* dissociation of adsorbed cyclo[CH(SiCl)CHCHCHCH] into adsorbed Cp and adsorbed SiCl on Si-terminated C54-TiSi2(111): optB88-vdW//rev-vdW-DF2 (remark: not checked against measurements; the surface itself rearranges) reaction energy for separately adsorbed reactants and products -0.06 eV
* polar orthorhombic (Pca21) Hf0.5Zr0.5O2 with Ga on 6.25% of the cation sites and compensating vacancies on 1.56% of the O sites, stress-free, one quasi-random Hf15Zr15Ga2O63 cell, uniform polarization reversal with oxygen crossing the cation planes, through Pbcm: GGA-PBEsol (remark: the same calculation in r2SCAN+rVV10 missed its lab check; real films switch at far lower fields) intrinsic coercive field from the maximum slope of the switching path, forward 16.3 MV/cm, intrinsic coercive field from the maximum slope of the switching path, backward 14.9 MV/cm
* polar orthorhombic Hf0.5Zr0.5O2 whose cation sites are 6.25% La and 6.25% Al, with 3.12% of the O sites vacant to compensate, zero stress, single Hf14Zr14La2Al2O62 SQS, single domain, axis 1 ∥ long axis, axis 3 ∥ P (fluorite reference): r2SCAN+rVV10 (remark: not checked against measurements; the polar phase is strongly distorted) C44 58 GPa, C55 50 GPa, C66 72 GPa
* wurtzite AlN in P63mc, Y on Al's site next to a vacancy of Al, net spin 2 μB at charge +1 and 3 μB at charge 0, in a metastable form at charge 0: HISS (remark: the same atoms are lower as another defect; a lower electronic state was found; such values missed their lab check) ΔE_rel at q = +1, initial geometry q = 0 1.31 eV, Huang–Rhys factor in charge state +1, starting from the geometry of charge state 0 27, effective vibrational energy ħΩ of the charge +1 state along the +1/0 configuration coordinate 45 meV, ΔE_rel at q = 0, initial geometry q = +1 1.29 eV, Huang–Rhys factor in charge state 0, starting from the geometry of charge state +1 25, effective vibrational energy ħΩ of the charge 0 state along the +1/0 configuration coordinate 47 meV
* N/1H-WS2 (one N atom, pristine free-standing monolayer), at the penetration transition state: r2SCAN+rVV10 (remark: bonds of the sheet break open) sheet deformation energy 2.38 eV, M_tot (spin) 1 μ_B
* a-InGaZnO4, O atom (of a hydroxyl; neighbours Ga at 1.91 Å (which has 5 O), In at 2.27 Å (6 O), In at 2.57 Å (6 O); H at 0.982 Å; 0.98 Å from the defect) at interstitial H (charge +1; as a hydroxyl; nearest metals Ga at 2.4 Å, In at 2.5 Å, In at 2.7 Å, In at 2.9 Å and In at 3.0 Å): LAK with a full core hole on r2SCAN geometries (remark: such values missed their lab check; a learned potential made the glass) O K-edge absorption onset shift relative to the same atom without the defect 1.99 eV, centre-of-gravity shift of the O K-edge absorption spectrum with respect to the same atom in the defect-free cell 1.16 eV
* Al in Fm-3m, no. 225, Ti-P complex formed by replacing two Al atoms with one Ti and one P, separated by 2.57 Å, their lattice sites by 2.82 Å, 4 host atoms adjacent to both, 108-site supercell: r²SCAN (remark: this method missed its lab check on indium's pairs in Cu and Ag) pair binding energy (positive when binding is favorable) 0.179 eV
* gas-phase reaction AsH2(OH) → AsH + H2O: r2SCAN-D4//PBE0-D3(BJ) (remark: not checked against measurements) 298 K reaction enthalpy 120.7 kJ/mol
* gaseous CF3CH2I, name: 1,1,1-trifluoro-2-iodoethane: ωB97M-V//ωB97X-D3(BJ) contribution of iodine 5p atomic orbitals to the molecular orbital that loses an electron on vertical ionization 97 %, root-mean-square radius of the orbital emptied on vertical ionisation 1.5 angstrom
* adsorbate-free W(100), one impact of a neutral 25 eV He atom, incident along the normal, on a line that passes 0.46 Å from W at the top and 1.80 Å from W 1.5 Å below the top, slab at 0 K, at the moment of the greatest force on the projectile: RPBE on r2SCAN geometries (remark: not checked against measurements; one trajectory, not a mean) E_pot − E_pot(slab at rest, projectile at ∞) 20.87 eV
* dissociation of [Te(OH)3(H2O)2]⁺ into [TeO(OH)2(H2O)2] and H⁺ in aqueous solution: ωB97M-V/SMD//B3LYP-D4 with 12 explicit outer waters (remark: this method missed its lab check; the method's mean absolute error on like measurements is 1.6 log units) acid dissociation constant (pKa) at 25 °C 1.7, ΔG° of reaction at 25 °C 9.6 kJ/mol
* Cu2O(100) with bridging OH at an areal density of 5.6/nm², standing in for copper's native oxide, H2 adsorbed on a full inhibitor layer of acetylacetone (enol) (bound by Hacac + OH* → C5H7O2* + H2O; 2.8 per nm²), supercell area of 1.43 nm²: r2SCAN+rVV10 shortest H–H distance between the molecule and the surface 2.59 angstrom, Bader charge of the adsorbate 0.00 e